Co2NiBeSi4 (R-3m, rhombohedral) / DFT (r2SCAN) / bulk modulus B: 194 GPa
V2O3(SO4)2 (P21/c) / DFT (r2SCAN) / bulk modulus B: 45 GPa
Ti7V2Os8Si2 (I4/mmm, tetragonal) / DFT (r2SCAN) / bulk modulus B: 259 GPa
LaYCu6Ga4Rh4O24 (P23, cubic) / DFT (r2SCAN) / bulk modulus B: 230 GPa
monoclinic AgO / DFT (r2SCAN) / bulk modulus B: 76 GPa
Cs2HfO3 (Cmcm, orthorhombic) / r²SCAN+rVV10 / bulk modulus B: 52 GPa
RuPdZn6 (Fm-3m) / DFT (r2SCAN) / bulk modulus B: 146 GPa
MgFe5V6O24 (P1) / r²SCAN+U / bulk modulus B: 89 GPa
Li5Ta6Se12 (P-31m, trigonal) / DFT (r2SCAN) / bulk modulus B: 64 GPa
ScWRu2 (Fm-3m, cubic) / DFT (r2SCAN) / bulk modulus B: 238 GPa
Sc4O5 (I4/m, tetragonal), NSP calculation / DFT (r2SCAN) / bulk modulus B: 171 GPa
Rh2Bi (P63/mmc, hexagonal) / r²SCAN+rVV10 / bulk modulus B: 182 GPa
Ba3In2Sn2Cl2 (P63/mmc, hexagonal) / r²SCAN+rVV10 / bulk modulus B: 36 GPa
Ca2Cu2Al (Immm, orthorhombic) / DFT (r2SCAN) / bulk modulus B: 53 GPa
HgSn3SbAs (P21/m, monoclinic) / r²SCAN+rVV10 / bulk modulus B: 54 GPa
Zr2TiSi4SbSe (Amm2, orthorhombic) / DFT (r2SCAN) / bulk modulus B: 112 GPa
Dy3Sc2Ga3O12 (I41/acd, tetragonal) / DFT (r2SCAN) / bulk modulus B: 164 GPa
ZrAs (R3m, rhombohedral) / DFT (PBEsol) / bulk modulus B: 129 GPa
Li3CdSbO5 (P-1, triclinic) / DFT (r2SCAN) / bulk modulus B: 92 GPa
corundum-type Ti2O3 (R-3c) / DFT (r2SCAN) / bulk modulus B: 231 GPa [experimental value: bulk modulus 208 GPa]
SrCdAs2 (Pnma, orthorhombic) / r²SCAN+rVV10 / bulk modulus B: 48 GPa
HgZn3Ga4As4Te4 (Pm) / r²SCAN+rVV10 / bulk modulus B: 60 GPa
Be2BPN4 (I-42m, tetragonal) / DFT (r2SCAN) / bulk modulus B: 278 GPa
TiNb2Co2NiSi3 (Pnma, orthorhombic) / DFT (r2SCAN) / bulk modulus B: 218 GPa